First-principles data

At the MACE-MPA-0 (machine-learned potential) level, InGaCuO₄ in R3m shows a volume per atom of 12.0 A^3/atom. At the rVV10 level, Pb2OS in P-4m2 shows a volume per atom of 23.6 A^3/atom. At the PET-OMAD-S (machine-learned potential) level, Ni₂InSb in Pmn2₁ (uniaxial strain ∥ [010]: -0.75%) shows a volume per atom of 16.1 A^3/atom. At the DFT (PBEsol) level, disilicon carbide in P3m1 (under an applied pressure of 6 GPa) shows a volume per atom of 12.1 A^3/atom.